compound, space group, method, E_f [eV/atom]
cubic Sr2GaRuO6, Fm-3m, r²SCAN, -2.29